Simulation summary

formula; symmetry; system; functional; remark; result
SnGe; F-43m; -; r²SCAN; -; DOS within ~0.2 eV of EF 0.024 states/eV per atom
Ru4Co3; R-3m; -; r²SCAN; -; "DOS within ~0.2 eV of EF 1.189 states/eV per atom; spin polarization near the Fermi level -12.74 %; largest atomic spin magnetic moment 1.875 μB"
SrNbSbS6; P312; -; optB86b-vdW; doubtful; DOS within ~0.2 eV of EF 0.089 states/eV per atom
HfTiN; Cmmm; -3% (010) biaxial strain; PBE; -; "DOS within ~0.2 eV of EF 0.483 states/eV per atom; E_strained − E_unstrained 35.45 meV/atom; average of the two in-plane principal stresses (tension taken as positive) -13.96 GPa"
1T-platinum(IV) selenide; P-3m1; -; LDA; -; "DOS within ~0.2 eV of EF 0.257 states/eV per atom; mean Fermi speed 4.773 10⁵ m/s"
Zr2GeSi3; C2; -; MS2; -; DOS within ~0.2 eV of EF 0.321 states/eV per atom
MoTi2NbN4; P2/m; on the lattice of ZrTi2NbN4; LDA; -; DOS within ~0.2 eV of EF 0.504 states/eV per atom
Heusler MnFe2Al; -; -; PBE; "not the ground state; doubtful"; "DOS within ~0.2 eV of EF 0.366 states/eV per atom; spin polarization near the Fermi level 79.15 %"
ZrNi; R-3m; under 7.5 GPa pressure; PBE; -; "DOS within ~0.2 eV of EF 0.765 states/eV per atom; mean Fermi speed 4.376 10⁵ m/s"
Nb3MoSi4; Pm; -; PBE; -; DOS within ~0.2 eV of EF 0.599 states/eV per atom
Co2Pd; I4/mmm; -; PBEsol; -; "DOS within ~0.2 eV of EF 0.867 states/eV per atom; mean Fermi speed 3.712 10⁵ m/s; spin polarization near the Fermi level -62.20 %; largest atomic spin magnetic moment 1.719 μB"
HfMoN2; P-6m2; -; LAK; -; "DOS within ~0.2 eV of EF 0.215 states/eV per atom; mean Fermi speed 2.035 10⁵ m/s"